DFT results

Q: What does HSE06 hybrid DFT give for an O vacancy close to the o-Hf0.5Zr0.5O2(100)/a-SiO2 heterointerface (1.8 Å from interface 1 on the o-Hf0.5Zr0.5O2 side, site with 2 Hf and 1 Zr neighbours) (remark: one site in one model; one charge is only metastable; the defect moves or rebonds away from this site; this method missed its lab check; includes rebonding)?
A: The vertical level above valence band of orthorhombic Hf0.5Zr0.5O2 (charge +1 to +2) is 3.09 eV and the mass-weighted displacement ΔQ between the charge states (+2/+1) is 9.2 amu^½ Å.